Simulation summary

AsGa, N interstitial, charge 0, C2v symmetry, atom: the defect's N, with 1 As and 2 Ga as neighbours
functional: r²SCAN
on-site force constant (stiffest axis, with all other atoms held): 26.8 eV/Å²
on-site force constant (middle axis, with all other atoms held): 22.2 eV/Å²
on-site force constant (softest axis, with all other atoms held): 1.02 eV/Å²

gas-phase protolysis MgCp2 + HCl → MgCpCl + CpH
functional: PW6B95-D3(BJ)//ωB97X-D3(BJ)
reaction enthalpy at 298 K: -40.7 kJ/mol

Cu(hfac)(cod) adsorbed on Al-terminated θ-CuAl2(001) precovered with 3.8 C2H5 per nm², 1.83 nm² cell, cod: 1,5-cyclooctadiene, hfac: hexafluoroacetylacetonate
functional: r2SCAN+rVV10//rev-vdW-DF2
remark: the same calculation in rev-vdW-DF2 missed its lab check on clean surfaces; the layer rearranges into a higher form than its reference, and a lower one may exist; an adsorbed state may be short-lived; it may split as it lands
adsorption energy (negative if bound): -3.01 eV

amorphous In-Ga-Zn oxide (In:Ga:Zn = 1:3:2), O atom (bonded to 1 In, 2 Ga and 1 Zn; to 1 In, 1 Ga and 1 Zn without the defect; 3.24 Å from the defect) at interstitial H (charge -1; as a hydroxyl; nearest metals Ga at 2.5 Å, Zn at 2.5 Å, Zn at 2.6 Å, Ga at 2.7 Å and In at 2.9 Å)
functional: r²SCAN
remark: such values missed their lab check; a learned potential made the glass; metals trap two of the electrons, and in HSE06 such forms are almost never as stable as charge +1; includes a lasting rearrangement of the glass; the sign means little, as η is near 1
quadrupole coupling C_Q of ¹⁷O: -1.75 MHz
field-gradient asymmetry η: 0.97

bare Mo(110), C atom (bonded to 3 H and C; one of 2 alike) of intact adsorbed iPrOH, coverage 0.89 per nm²
functional: PBEsol ΔSCF on r2SCAN+rVV10 geometries
remark: not checked against measurements; the hole is probably overscreened in this small cell
core-level C 1s binding-energy shift (relative to C bonded to 3 H and C in gaseous iPrOH, a mean over 2 such atoms, after adding the adsorbate-free surface's work function): -0.50 eV

Mo3Al (Pm-3n), Be on Mo's site
functional: r²SCAN
remark: not checked against measurements
solution energy (against bulk Be and bulk Mo): 1.73 eV

gaseous Fe(C6H6)(C4H6)⁻, doublet, anion of: (benzene)(butadiene)iron
functional: r2SCAN-D4//ωB97X-D3(BJ)
remark: the ion is at best metastable
electronic energy of the quartet relative to the doublet: 0.60 eV

Ga/Y co-doped zinc-blende AlN (8.33% Ga and 8.33% Y, as fractions of cation sites), fully relaxed Al40Ga4Y4N48 supercell, one special quasi-random structure
functional: HSE06 on r2SCAN+rVV10 geometries
remark: this method missed its lab check
calculated band gap (counting any defect levels): 4.28 eV

amorphous HfSiO4, reaction Hf-O + H2S → Hf-SH + H-O of one molecule with one Hf-O bond, at one 2.07 Å bond picked as typical, with the attacked Hf bonded to 6 O, and the leaving O to 1 Si and 2 Hf at angles of 100° and 141° to the bond, at the transition state
functional: r2SCAN+rVV10
remark: a learned potential made the glass; the attacked bond doesn't fully break
imaginary wavenumber with the rest of the glass held still: 917 cm-1
distance from the attacked Hf to the leaving O: 2.17 Å
distance from the attacked Hf to the molecule's S: 2.67 Å
distance from the molecule's S to the transferred H: 1.66 Å
distance from the leaving O to the transferred H: 1.23 Å

α-Al2O3 (R-3c), C on Al's site next to interstitial H, in its lowest form at each charge
functional: HSE06
remark: depends on the cell's size; not checked against measurements
change in formation energy at a hydrostatic volume change of -1.5% (charge +2, Fermi level at the valence band top): 170 meV
change in formation energy at a hydrostatic volume change of +1.5% (charge +2, Fermi level at the valence band top): -184 meV
change in formation energy at -2% biaxial strain in the (001) plane (charge +2, Fermi level at the valence band top): 67 meV
change in formation energy at +2% biaxial strain in the (001) plane (charge +2, Fermi level at the valence band top): 296 meV
change in formation energy at -1% strain under uniaxial stress along [100] in the most favourable orientation (charge +2, Fermi level at the valence band top): 4 meV
change in formation energy at +1% strain under uniaxial stress along [100] in the most favourable orientation (charge +2, Fermi level at the valence band top): 41 meV

Y:HfO2, monoclinic P21/c, with 12.5% of the cations replaced by Y in a cluster of neighbouring sites and compensating vacancies on 3.12% of the O sites, relaxed lattice, Hf28Y4O62 simulation cell
functional: LDA
remark: not checked against measurements
energy relative to the polar Pca21 phase: -28.1 meV per formula unit

amorphous Ga-Zn mixed oxide with a molar Ga-to-Zn ratio of 5:1, mean spectrum of 8 random O atoms, quenched structure 5, no defects, broadening of 1 eV, energy axis shifted so the ZnO peak matches experiment
functional: LAK with a full core hole on r2SCAN geometries
remark: not checked against measurements; a learned potential made the glass
peak cross-section of the O K-edge absorption (the only peak): 1.05 Mb

free-standing graphene with a 16-atom hole (four rings, fused as in pyrene) whose 10 rim atoms each carry one F, 122 sheet atoms per periodic cell
functional: RPBE-D3(0) on r2SCAN+rVV10 geometries
remark: the spin state depends on the k-mesh
net spin moment: 0.02 μB

a-SiCN:H with 21 at.% H (modeled as Si46N32C26H28), reaction Si-C + H2 → Si-H + H-C of one molecule with one Si-C bond, for one representative 1.91 Å Si–C bond, attacked Si coordinated by 2 N and 2 C, leaving C by 1 H and 3 Si, at 97°, 112° and 127° to the breaking bond
functional: rev-vdW-DF2 on r2SCAN+rVV10 geometries
remark: barely checked against measurements; the glass is a bond-switching model; other bonds change too; this glass's gap and easiest reactions may be those of defects; probably about 0.2 eV too low, to judge by coupled cluster on molecules
transition-state energy (relative to the free gas and the empty glass): 2.72 eV
activation barrier (from the molecule's lowest state beside the bond): 2.79 eV

HfZrO4 (Pc), interstitial N, net spin 0 μB at charge -1 and 1 μB at charge -2
functional: HISS
remark: one charge is never the lowest (negative U); the host also self-traps holes; from an extrapolated curve; such barriers missed their lab check, and real ones can be far lower
Marcus capture barrier (hole capture at charge -2): 0.18 eV

ordered Mg0.125Zn0.875Se (F-43m, No. 216), N interstitial, atomically ordered alloy, growth limit most favourable to defect formation, nitrogen chemical potential of -1.03 eV measured from the element
functional: r2SCAN with HSE06 band edges
remark: a lower state may be missing; not checked against measurements
formation energy with Fermi level at valence band top (charge +3): 4.43 eV
formation energy with Fermi level at valence band top (charge +2): 4.29 eV
formation energy with Fermi level at valence band top (charge +1): 3.78 eV
formation energy with Fermi level at valence band top (charge 0): 4.43 eV
formation energy with Fermi level at valence band top (charge -1): 6.13 eV
formation energy with Fermi level at valence band top (charge -2): 9.14 eV